First-principles data

HBr adsorbed on bare Ni(111), coverage 1.20 per nm², intact / r2SCAN+rVV10 (remark: at best metastable, as a reacted form is lower in r2SCAN+rVV10) / shortest Br-Ni bond length between adsorbate and surface: 2.58 angstrom / largest Δd(Br-H) on adsorption: 0.016 angstrom